Computed values

When a (101) slab of tetragonal lutetium palladium silicide LuPd₂Si₂ [I4/mmm] (terminated by half a layer of Lu, with Pd beneath) is calculated with r²SCAN, the surface formation energy is 1.64 J m⁻².
When the (010) surface of CrB-type SrGe [Cmcm] (ending in Sr over Ge) is calculated with r²SCAN, the surface formation energy is 0.43 J m⁻².
We ran r²SCAN on the (100) surface of SrLaPd4 [F-43m] (ending in half a plane of La over 2 Pd) and found that its surface formation energy is 0.89 J m⁻².
When the (001) surface of EuAl2Ge [Pnma] (ending in Al over EuGe) is calculated with r²SCAN, the surface formation energy is 0.99 J m⁻².
We ran r²SCAN on a (20-1) slab of monoclinic titanium phosphide Ti₇P₄ [C2/m] (terminated by half a layer of Ti, with P beneath) and found that its surface formation energy is 1.94 J m⁻².
We ran r²SCAN on a (101) slab of tetragonal erbium titanium germanide ErTiGe [P4/nmm] (terminated by half a layer of Ge, with Ti beneath) and found that its surface formation energy is 1.76 J m⁻².
We ran r2SCAN+U on a (101) slab of orthorhombic barium nickel palladium oxide BaNiPdO₄ [Imma] (terminated by half a layer of Ni, with Ba beneath) and found that its surface formation energy is 0.77 J m⁻².
We ran r2SCAN+rVV10 on a (11-2) slab of monoclinic barium magnesium antimonide Ba₃Mg₂Sb₄ [C2/m] (Mg-terminated, with Sb beneath) and found that its surface formation energy is 0.61 J m⁻².
We ran r²SCAN on a (40-1) slab of monoclinic magnesium gallium oxide MgGa₄O₇ [C2/c] (MgGa₄O₇-terminated, with MgGa₄O₇ beneath) and found that its surface formation energy is 1.31 J m⁻².
We ran r2SCAN+U on a (11-20) slab of hexagonal Co1 K1 O9 P3 [P-6c2] (terminated by 2 O (out of 5 O), with half a layer of P₂O₄, O, P, 3 O (out of 5 O) and P beneath) and found that its surface formation energy is 0.58 J m⁻².
When the (110) surface of Hf3Si [Pm-3m] (ending in half a plane of HfSi over 2 Hf) is calculated with r²SCAN, the surface formation energy is 1.90 J m⁻².
We ran r²SCAN on a (010) slab of monoclinic intermetallic La₈CoRuRh₂ [P2/m] (terminated by half a layer of La₂Co, with La₂Rh beneath) and found that its surface formation energy is 0.93 J m⁻².
When a (100) slab of tetragonal Gd1 K1 Na1 Nb1 O5 [P4/nmm] (terminated by 2 O, with KNaGdNbO beneath) is calculated with r²SCAN, the surface formation energy is 0.83 J m⁻².
When a (10-1) slab of monoclinic strontium calcium tungsten oxide Sr₂CaWO₆ [P2₁/c] (O-terminated, with O beneath) is calculated with r²SCAN, the surface formation energy is 1.24 J m⁻².
When the (131) surface of CaCuSn3 [Cmmm] (ending in CuSn3 over 2 Ca) is calculated with r²SCAN, the surface formation energy is 0.57 J m⁻².
When a (10-11) slab of rhombohedral sodium indate [R-3m] (terminated by half a layer of Na, with O beneath) is calculated with r²SCAN, the surface formation energy is 1.20 J m⁻².